{"formula": "LaF₃(s)", "sg": "P-3c1", "case": "etch reaction LaF3(s) + H2O(g) → LaF2(OH)(g) + HF(g)", "xc": "RPBE//r2SCAN+rVV10", "remark": "only r2SCAN+rVV10 has a lab check's verdict", "overall ΔE per removed atom [eV]": 3.10}
{"formula": "bare bixbyite Sc2O3(111)", "case": "reaction Sc* + 3 HCOOH(g) → Sc vacancy holding 3 H + Sc(HCOO)3(g) at a top Sc atom (originally bonded to 5 O), 1.67 nm² cell", "xc": "RPBE//r2SCAN+rVV10", "remark": "r2SCAN+rVV10 missed its lab check on which materials etch; the last uptake includes an O atom's return to its site", "overall ΔE per removed atom [eV]": -0.49}
{"formula": "amorphous HfO₂ (6.7 F nm⁻²)", "case": "reaction Hf* + 4 F* + 4 HI(g) → Hf vacancy + HfI4(g) + 4 HF(g) at a top Hf atom (originally bonded to 5 F and 1 O), surface unit cell of 1.19 nm²", "xc": "r2SCAN+rVV10", "remark": "this method missed its lab check on which materials etch; one patch of a glass that a learned potential made; the surface is metastable, as it has a lower form", "overall ΔE per removed atom [eV]": 5.62}
{"formula": "HfF₄(s)", "sg": "C2/c", "case": "etch reaction HfF4(s) + 4 H2(g) → HfH4(g) + 4 HF(g)", "xc": "HSE06-D3(BJ)//r2SCAN+rVV10", "remark": "only r2SCAN+rVV10 has a lab check's verdict", "overall ΔE per removed atom [eV]": 11.19}
{"formula": "Ir(111) surface with an adatom", "case": "reaction Ir* + 2 HCl(g) + 2 PMe3(g) → IrCl2(PMe3)2(g) + H2(g) at the added Ir atom (originally bonded to 3 Ir), surface unit cell of 1.59 nm²", "xc": "rev-vdW-DF2//r2SCAN+rVV10", "remark": "not checked against measurements; its electronic state is in doubt", "overall ΔE per removed atom [eV]": -2.96}
{"formula": "α-AlF₃(01-12) plus one AlF₃ unit", "case": "reaction Al* + 3 F* + 2 PMe3(g) → AlF3(PMe3)2(g) at the added Al atom (originally bonded to 5 F), surface unit cell of 1.92 nm²", "xc": "r2SCAN+rVV10", "remark": "not checked against measurements", "overall ΔE per removed atom [eV]": 1.18}
{"formula": "β-ZrF₄ (-111) surface", "case": "reaction Zr* + 4 F* + pyridine(g) → Zr vacancy + ZrF4(py)(g) (py = pyridine) at a top Zr atom (originally bonded to 6 F), surface unit cell of 1.80 nm²", "xc": "HSE06-D3(BJ)//r2SCAN+rVV10", "remark": "not checked against measurements", "overall ΔE per removed atom [eV]": 1.35}
{"formula": "fluorine-passivated α-Al₂O₃(0001) with 10.2 fluorine atoms per nm²", "case": "reaction Al* + 3 F* + 2 SiCl4(g) → Al vacancy + AlFCl2(g) + 2 SiFCl3(g) at a top Al atom (originally bonded to 3 F and 3 O), surface: rebuilt, cell area: 1.37 nm²", "xc": "r2SCAN+rVV10", "remark": "this method missed its lab check on which materials etch; the starting site has a lower form; the surface has many rebuilt forms, and lower ones may exist", "overall ΔE per removed atom [eV]": 4.08}
{"formula": "fluorinated β-phase Ga₂O₃(010) with 11.6 F per square nanometre", "case": "reaction Ga* + 3 F* + 2 H2O(g) → Ga vacancy + GaF(OH)2(g) + 2 HF(g) at a top Ga atom (originally bonded to 3 F and 2 O), surface unit cell of 1.37 nm²", "xc": "RPBE//r2SCAN+rVV10", "remark": "r2SCAN+rVV10 missed its lab check on which materials etch; the surface is metastable, as it has a lower form", "overall ΔE per removed atom [eV]": 2.62}
{"formula": "amorphous-state GaF₃", "case": "reaction Ga* + 3 F* + 2 HCl(g) → Ga vacancy + GaFCl2(g) + 2 HF(g) at a top Ga atom (originally bonded to 5 F), surface unit cell of 1.39 nm²", "xc": "r2SCAN+rVV10", "remark": "this method missed its lab check on which materials etch; one site of one small amorphous model", "overall ΔE per removed atom [eV]": 2.31}
{"formula": "fluorinated (-111) surface of monoclinic HfO₂ with 18.3 F atoms per nm²", "case": "reaction Hf* + 4 F* + 4 Hacac(g) → Hf vacancy + Hf(acac)4(g) + 4 HF(g) at a top Hf atom (originally bonded to already come out onto the surface, 6.3 Å from its site, and has 6 F), surface: rebuilt, cell area: 1.31 nm²", "xc": "HSE06-D3(BJ)//r2SCAN+rVV10", "remark": "r2SCAN+rVV10 missed its lab check on which materials etch; the surface has many rebuilt forms, and lower ones may exist; the surface is metastable, as it has a lower form", "overall ΔE per removed atom [eV]": 2.70}
{"formula": "solid molybdenum", "sg": "Im-3m", "case": "etch reaction Mo(s) + 3 Hhfac(g) → Mo(hfac)3(g) + 1.5 H2(g)", "xc": "r2SCAN+rVV10", "overall ΔE per removed atom [eV]": -1.38}
{"formula": "CuCl2(001)", "case": "reaction Cu* + 2 Cl* + 2 PMe3(g) → Cu vacancy + CuCl2(PMe3)2(g) at a top Cu atom (originally bonded to 4 Cl), 1.67 nm² cell", "xc": "rev-vdW-DF2//r2SCAN+rVV10", "remark": "not checked against measurements; a lower magnetic state may exist; its electronic state is in doubt", "overall ΔE per removed atom [eV]": 0.12}
{"formula": "MgF₂ surface with (110) orientation", "case": "reaction Mg* + 2 F* + PMe3(g) → Mg vacancy + MgF2(PMe3)(g) at a top Mg atom (originally bonded to 5 F), surface unit cell of 1.58 nm²", "xc": "HSE06-D3(BJ)//r2SCAN+rVV10", "remark": "not checked against measurements", "overall ΔE per removed atom [eV]": 4.83}
{"formula": "amorphous-state HfF₄", "case": "reaction Hf* + 4 F* + Al(CH3)3(g) → Hf vacancy + HfF3(CH3)(g) + AlF(CH3)2(g) at a top Hf atom (originally bonded to 6 F), surface unit cell of 1.39 nm²", "xc": "RPBE//r2SCAN+rVV10", "remark": "r2SCAN+rVV10 missed its lab check on which materials etch; one site of one small amorphous model", "overall ΔE per removed atom [eV]": 0.85}
{"formula": "ScF3(100) at its fivefold site", "case": "reaction Sc* + 3 F* + 2 NH3(g) → Sc vacancy + ScF3(NH3)2(g) at a top Sc atom (originally bonded to 5 F), 1.62 nm² cell", "xc": "HSE06-D3(BJ)//r2SCAN+rVV10", "remark": "not checked against measurements; the vacancy's form may be peculiar to r2SCAN+rVV10", "overall ΔE per removed atom [eV]": 3.33}
{"formula": "MgCl₂ surface with (10-14) orientation", "case": "reaction Mg* + 2 Cl* + 2 C2H6(g) → Mg vacancy + Mg(C2H5)2(g) + 2 HCl(g) at a top Mg atom (originally bonded to 5 Cl), surface unit cell of 1.56 nm²", "xc": "RPBE//r2SCAN+rVV10", "remark": "r2SCAN+rVV10 missed its lab check on which materials etch", "overall ΔE per removed atom [eV]": 6.71}
{"formula": "SnF₄(s)", "sg": "I4/mmm", "case": "etch reaction SnF4(s) + Hacac(g) → SnF3(acac)(g) + HF(g)", "xc": "rev-vdW-DF2//r2SCAN+rVV10", "remark": "only r2SCAN+rVV10 has a lab check's verdict", "overall ΔE per removed atom [eV]": 1.10}
{"formula": "amorphous AlOF", "case": "reaction Al* + 3 F* + PMe3(g) → Al vacancy + AlF3(PMe3)(g) at a top Al atom (originally bonded to 4 F and 2 O), in a rebuilt form of the surface, 1.39 nm² cell", "xc": "rev-vdW-DF2//r2SCAN+rVV10", "remark": "not checked against measurements; one site of one small amorphous model", "overall ΔE per removed atom [eV]": 3.16}
{"formula": "YF3(010)", "case": "reaction Y* + 3 F* + SiI4(g) → Y vacancy + YF2I(g) + SiFI3(g) at a top Y atom (originally bonded to 8 F), 1.66 nm² cell", "xc": "HSE06-D3(BJ)//r2SCAN+rVV10", "remark": "r2SCAN+rVV10 missed its lab check on which materials etch", "overall ΔE per removed atom [eV]": 5.52}
{"formula": "ZnF2(110) with one added ZnF2 unit", "case": "reaction Zn* + 2 F* + Hacac(g) → ZnF(acac)(g) + HF(g) at the added Zn atom (originally bonded to 5 F), 1.65 nm² cell", "xc": "HSE06-D3(BJ)//r2SCAN+rVV10", "remark": "r2SCAN+rVV10 missed its lab check on which materials etch", "overall ΔE per removed atom [eV]": 1.60}
{"formula": "InF₃ surface with (01-12) orientation", "case": "reaction In* + 3 F* + 2 C2H6(g) → In vacancy + InF(C2H5)2(g) + 2 HF(g) at a top In atom (originally bonded to 6 F), surface unit cell of 1.17 nm²", "xc": "rev-vdW-DF2//r2SCAN+rVV10", "remark": "r2SCAN+rVV10 missed its lab check on which materials etch", "overall ΔE per removed atom [eV]": 5.58}
{"formula": "fluorinated (-111) surface of monoclinic ZrO₂ with 18.0 F atoms per nm²", "case": "reaction Zr* + 4 F* + H(Me2amd)(g) → Zr vacancy + ZrF3(Me2amd)(g) + HF(g) (Me2amd = N,N'-dimethylacetamidinate) at a top Zr atom (originally bonded to already come out onto the surface, 6.4 Å from its site, and has 6 F), surface: rebuilt, cell area: 1.33 nm²", "xc": "rev-vdW-DF2//r2SCAN+rVV10", "remark": "r2SCAN+rVV10 missed its lab check on which materials etch; the surface has many rebuilt forms, and lower ones may exist; the surface is metastable, as it has a lower form", "overall ΔE per removed atom [eV]": 2.35}
{"formula": "NiCl₂ surface with (10-14) orientation", "case": "reaction Ni* + 2 Cl* + 2 C2H6(g) → Ni vacancy + Ni(C2H5)2(g) + 2 HCl(g) at a top Ni atom (originally bonded to 5 Cl), surface unit cell of 1.44 nm²", "xc": "r2SCAN+rVV10", "remark": "this method missed its lab check on which materials etch", "overall ΔE per removed atom [eV]": 6.40}
{"formula": "In₂O₃(s)", "sg": "Ia-3", "case": "etch reaction 1/2 In2O3(s) + 3 iPrOH(g) → In(OiPr)3(g) + 1.5 H2O(g)", "xc": "HSE06-D3(BJ)//r2SCAN+rVV10", "remark": "only r2SCAN+rVV10 has a lab check's verdict", "overall ΔE per removed atom [eV]": 2.55}
{"formula": "ZnO(s)", "sg": "P63mc", "case": "etch reaction ZnO(s) + 2 CF3COOH(g) → Zn(CF3COO)2(g) + H2O(g)", "xc": "r2SCAN+rVV10", "overall ΔE per removed atom [eV]": 0.96}
{"formula": "δ-ZnCl2(100)", "case": "reaction Zn* + 2 Cl* + 2 Hacac(g) → Zn vacancy + Zn(acac)2(g) + 2 HCl(g) at a top Zn atom (originally bonded to 4 Cl), 1.82 nm² cell", "xc": "rev-vdW-DF2//r2SCAN+rVV10", "remark": "r2SCAN+rVV10 missed its lab check on which materials etch", "overall ΔE per removed atom [eV]": 2.64}
{"formula": "bulk NiO", "sg": "Fm-3m", "case": "etch reaction NiO(s) + 2 Hacnac(g) → Ni(acnac)2(g) + H2O(g) (acnac = 4-iminopent-2-en-2-olate)", "xc": "ωB97M-V//r2SCAN+rVV10", "remark": "only r2SCAN+rVV10 has a lab check's verdict", "overall ΔE per removed atom [eV]": 0.34}
{"formula": "SrF₂ surface with (111) orientation", "case": "reaction Sr* + 2 F* + 2 SiH4(g) → Sr vacancy + SrH2(g) + 2 SiH3F(g) at a top Sr atom (originally bonded to 7 F), surface unit cell of 1.29 nm²", "xc": "ωB97M-V//r2SCAN+rVV10", "remark": "r2SCAN+rVV10 missed its lab check on which materials etch", "overall ΔE per removed atom [eV]": 9.05}
{"formula": "bulk MgO", "sg": "Fm-3m", "case": "etch reaction MgO(s) + 2 Hacac(g) → Mg(acac)2(g) + H2O(g)", "xc": "r2SCAN+rVV10", "overall ΔE per removed atom [eV]": 0.34}